According to HSE06@PBE, the chalcopyrite GaAgSe$_{2}$ (110) surface (d$_{slab}$ = 8.4 Å) has an ionization potential of 6.35 eV.
At the r2SCAN level, the (100) surface of ThGeTe (I4/mmm) (4.2 Å film) shows an ionization potential of 4.95 eV.
According to PBE, the orthorhombic Zn$_{2}$CdS$_{2}$Se (100) surface (Imm2) (d$_{slab}$ = 6.0 Å) has an ionization potential of 5.80 eV.
According to HSE06@PBE, the tetragonal ZrHfO$_{4}$ (110) surface (I4$_{1}$/a) (d$_{slab}$ = 3.6 Å) has an ionization potential of 7.39 eV.
At the r2SCAN level, a free-standing 2D crystal of ZrHf$_{2}$S$_{3}$Se$_{3}$ shows an ionization potential of 6.13 eV.
At the PBE+D3(BJ) level, the (110) surface of rock-salt LiCl (Fm-3m) (9.1 Å film) shows an ionization potential of 6.68 eV.
According to LDA, a free-standing 2D crystal of orthorhombic Sn$_{2}$S$_{3}$Se (Pmc2$_{1}$) (1 monolayer) (remark: doubtful) has an ionization potential of 6.42 eV.
According to LDA, the (10-10) surface of CsCaBr3 (P63/mmc) (20.0 Å film) has an ionization potential of 6.34 eV.